Pb5Se2I6 (space group C2/m), with the lattice vectors of Pb5S2I6 by r²SCAN+rVV10 -> calculated E_gap 1.86 eV
In5GaP4Sb2 (space group Pmm2), -1.6% biaxial strain in the (010) plane by HSE06 -> calculated E_gap 0.54 eV
Nb4P5 (space group I4/m), biaxially strained by -0.5% in the (001) plane by r2SCAN -> calculated E_gap 0.00 eV
C8H6Te2 (space group P21/c), at 1.5 GPa by LDA -> calculated E_gap 1.69 eV
In4Al3N7 (space group R3m), on the lattice of Sc4Al3N7 by r²SCAN+rVV10 -> calculated E_gap 2.42 eV
beta-vanadia (space group P21/m), uniaxial [010] strain of +1% by HSE06+D3(BJ) -> calculated E_gap 2.78 eV; vs observed: unstrained V2O5 (Pmmn): band gap = 2.3 eV
LuCu2Al3 (space group P6/mmm) by PBEsol+U -> calculated E_gap 0.00 eV
ZrMo2O8 (space group P-3m1), +1% uniaxial strain along [1-100] by HSE06+D3 -> calculated E_gap 4.72 eV
FeNb2S6 (space group Cm), uniaxial [010] strain of +1.6% by MS0 -> calculated E_gap 1.31 eV
quaternary Heusler CrFeCoGe (space group F-43m), +1.6% biaxial strain in the (001) plane by PBEsol+DMFT -> calculated E_gap 0.00 eV
Cu9In2Ge (space group P4/mmm), biaxially strained by +2% in the (110) plane by HSE06 -> calculated E_gap 0.00 eV
Ni2Cu2Al3 (space group I4mm) by TM -> calculated E_gap 0.00 eV
MoAs (space group Cmcm), on the lattice of NbAs by r2SCAN -> calculated E_gap 0.00 eV
Hf3Au5 (space group P4/mmm) by WC -> calculated E_gap 0.00 eV
YGaSnSi (space group P4/mmm), biaxially strained by +1% in the (110) plane by HISS -> calculated E_gap 0.00 eV
LiAg2TaSe4 (space group P-42m) by PBEsol -> calculated E_gap 1.40 eV
Ti4CrAlN2 (space group P-6m2) by PBEsol -> calculated E_gap 0.00 eV
In2AlGaSe4 (space group P1), biaxially strained by -0.8% in the (010) plane by HSE06 -> calculated E_gap 0.70 eV
Ca2CdPSb (space group Cmc21), uniaxial [100] strain of -1% by HSE06 -> calculated E_gap 1.36 eV
La3Pt3Bi4 (space group I-43d), biaxially strained by -1% in the (001) plane by PBEsol -> calculated E_gap 0.00 eV
fergusonite LuNbO4 (space group C2/c), +4.5% biaxial strain in the (001) plane, other dimensions held by HSE06 -> calculated E_gap 5.35 eV
B2In3N4P (space group I-4m2) by HSE06 -> calculated E_gap 0.77 eV
BaZr4O9 (space group Pmmn), with the lattice vectors of BaTi4O9 by r2SCAN -> calculated E_gap 3.51 eV
LaGaN2 (space group P3121), -3.6% uniaxial strain along [0001], other dimensions held by TASK -> calculated E_gap 3.98 eV